Calculated properties

Crystal & System & Functional & Remark & Result \\
\hline
zincblende Si$_{0.5}$Ge$_{0.5}$ & complex formed by Sn incorporated on the Ge sublattice and an interstitial F atom, chemically ordered alloy, defect charge -1, point group C_3v & RPBE at r2SCAN's lattice & may depend on the cell's size and k-points & bond length F-Si (at the defect) 1.885 Å \\
β-Si3N4(0001) with 6.0 F and 6.0 NH per nm² & surface F atom (bonded to Si, and to Al of the adsorbate; level with the adsorbate-free surface's top heavy atom) beside intact adsorbed AlMe3, coverage 0.67 per nm² & r2SCAN+rVV10 & at best metastable, as a reacted form is lower & bond length F-Si 1.63 Å; bond length F-Al (to the adsorbate) 2.06 Å \\